At the DFT-r2SCAN level, Sr3Ni6Zn2Ge (space group P-3m1) shows a ⟨σ_abs⟩/V over the 700–1350 nm band for a small sphere in H₂O of 7.3 μm² per μm³ and a ⟨σ_abs⟩/V over the 400–700 nm band for a small sphere in H₂O of 21.9 μm² per μm³.

According to DFT-r2SCAN, hexagonal ZrP (space group P6₃/mmc, No. 194) has a ⟨σ_abs⟩/V over the 700–1350 nm band for a small sphere in H₂O of 5.5 μm² per μm³ and a ⟨σ_abs⟩/V over the 400–700 nm band for a small sphere in H₂O of 17.4 μm² per μm³.

According to DFT-PBEsol, In4Sn (space group P3m1) (wavelength: 633, thickness: 10) has a ⟨σ_abs⟩/V over the 700–1350 nm band for a small sphere in H₂O of 0.8 μm² per μm³ and an average interband ε2 from 800 to 2500 nm of 86.8.

At the r²SCAN+rVV10 level, PdTe4Se3 (space group R-3m) shows a ⟨σ_abs⟩/V over the 700–1350 nm band for a small sphere in H₂O of 1.6 μm² per μm³ and a ⟨σ_abs⟩/V over the 400–700 nm band for a small sphere in H₂O of 6.9 μm² per μm³.

At the DFT-r2SCAN level, tetragonal SnPtMg (space group P4₂/mmc, No. 131) shows a ⟨σ_abs⟩/V over the 700–1350 nm band for a small sphere in H₂O of 3.2 μm² per μm³ and a ⟨σ_abs⟩/V over the 400–700 nm band for a small sphere in H₂O of 31.6 μm² per μm³.

At the r²SCAN+rVV10 level, trigonal ZrCl (space group P-3m1, No. 164) shows a ⟨σ_abs⟩/V over the 700–1350 nm band for a small sphere in H₂O of 5.3 μm² per μm³ and a ⟨σ_abs⟩/V over the 400–700 nm band for a small sphere in H₂O of 23.8 μm² per μm³.

According to DFT-r2SCAN, tetragonal Pt₂SrGe₂ (space group P4/nmm, No. 129) has a ⟨σ_abs⟩/V over the 700–1350 nm band for a small sphere in H₂O of 4.5 μm² per μm³ and a ⟨σ_abs⟩/V over the 400–700 nm band for a small sphere in H₂O of 30.0 μm² per μm³.

According to DFT-r2SCAN, hexagonal Ga₅PdCa₃ (space group P-62m, No. 189) has a ⟨σ_abs⟩/V over the 700–1350 nm band for a small sphere in H₂O of 5.0 μm² per μm³ and a ⟨σ_abs⟩/V over the 400–700 nm band for a small sphere in H₂O of 25.0 μm² per μm³.

According to DFT-r2SCAN, rhombohedral SbP (space group R3m, No. 160) has a ⟨σ_abs⟩/V over the 700–1350 nm band for a small sphere in H₂O of 2.6 μm² per μm³ and a ⟨σ_abs⟩/V over the 400–700 nm band for a small sphere in H₂O of 7.6 μm² per μm³.

According to DFT-PBEsol, MnP-type PdGe (space group Pnma) (wavelength: 633, thickness: 10) has a ⟨σ_abs⟩/V over the 700–1350 nm band for a small sphere in H₂O of 5.5 μm² per μm³ and an average interband ε2 from 800 to 2500 nm of 31.2.

At the r²SCAN+rVV10 level, PtTe2 (space group P-3m1) shows a ⟨σ_abs⟩/V over the 700–1350 nm band for a small sphere in H₂O of 4.1 μm² per μm³ and a ⟨σ_abs⟩/V over the 400–700 nm band for a small sphere in H₂O of 13.9 μm² per μm³.

According to DFT-PBE, trigonal CuRu₂Zr₂Sc (space group P-3m1, No. 164) (wavelength: 633, thickness: 10) has a ⟨σ_abs⟩/V over the 700–1350 nm band for a small sphere in H₂O of 4.9 μm² per μm³ and an average interband ε2 from 800 to 2500 nm of 39.5.

According to DFT-r2SCAN, orthorhombic NiMgGe (space group Pnma, No. 62) has a ⟨σ_abs⟩/V over the 700–1350 nm band for a small sphere in H₂O of 4.9 μm² per μm³ and a ⟨σ_abs⟩/V over the 400–700 nm band for a small sphere in H₂O of 20.4 μm² per μm³.

According to DFT-r2SCAN, B2 AlY has a ⟨σ_abs⟩/V over the 700–1350 nm band for a small sphere in H₂O of 2.5 μm² per μm³ and a ⟨σ_abs⟩/V over the 400–700 nm band for a small sphere in H₂O of 11.9 μm² per μm³.

According to DFT-PBEsol, trigonal Ag₂Te₃Se (space group P-3m1, No. 164) (wavelength: 633, thickness: 10) has a ⟨σ_abs⟩/V over the 700–1350 nm band for a small sphere in H₂O of 2.2 μm² per μm³ and an average interband ε2 from 800 to 2500 nm of 82.7.

According to DFT-r2SCAN, cubic Rh₆Sc₂C (space group Fm-3m, No. 225) has a ⟨σ_abs⟩/V over the 700–1350 nm band for a small sphere in H₂O of 6.0 μm² per μm³ and a ⟨σ_abs⟩/V over the 400–700 nm band for a small sphere in H₂O of 11.7 μm² per μm³.